{"formula": "Hf(NMe2)4 adsorbed on bare rutile TiO2(110)", "case": "coverage 0.87 per nm², reacted: split into HfC6H18N3 (on O and Ti) and C2H6N (on Ti), 1 Hf-N bond opened", "xc": "rev-vdW-DF2//r2SCAN+rVV10", "remark": "not checked against measurements; depends on the slab's thickness; other products may be lower", "reactive adsorption energy from the gas (negative if exothermic) [eV]": -3.54}
{"formula": "α-GaN", "case": "Vac(N)-Vac(Ga) associate, charge state +2, S = 1, approximately Cs symmetry", "xc": "r2SCAN on HSE06 geometries", "net spin on all the Ga atoms [electrons]": -0.04, "net spin on all the N atoms [electrons]": 2.03}
{"formula": "amorphous InGaZnO4 (cooled at 270 K/ps)", "case": "O atom (bonded to 1 Ga and 2 Zn at 1.91 to 2.01 Å), defect-free, quenched sample 6", "xc": "HSE06 on r2SCAN geometries", "remark": "such values missed their lab check; a learned potential made the glass; the sign means little, as η is near 1", "quadrupole coupling C_Q of ¹⁷O [MHz]": -3.11}
{"formula": "bare ruthenium(0001)", "case": "reaction Ru(EtCp)2 → C14H17Ru* + H* (by C-H scission; Ru(EtCp)2 = bis(ethylcyclopentadienyl)ruthenium) at a full inhibitor layer of iodoethane (bound by EtI → C2H4* + I* + ½ H2; 2.5 per nm²), less one molecule per cell,, 1.57 nm² slab cell, gas phase at 10 Pa", "xc": "transition-state theory on r2SCAN+rVV10", "remark": "not checked against measurements; assumes that the H is carried off; with estimated vibrations", "log10 of the net rate per site in s⁻¹, ignoring competing reactions (150 °C)": 4.2, "log10 of the net rate per site in s⁻¹, ignoring competing reactions (250 °C)": 4.1, "log10 of the net rate per site in s⁻¹, ignoring competing reactions (350 °C)": 4.1}